First-principles data

r2SCAN on r2SCAN+rVV10 geometries predicts that a surface Al atom (bonded to 3 O, and to C and Al of the adsorbate; 0.4 Å above the adsorbate-free surface's top heavy atom) beside intact adsorbed AlEt3 on bare α-Al2O3 (0001) substrate (surface coverage 0.73 nm⁻²) (remark: at best metastable, as a reacted form is lower) has an initial-state Bader charge of Al (no core hole) of 2.45 e and a Bader charge of Al with the core hole (hole charge included) of 2.85 e.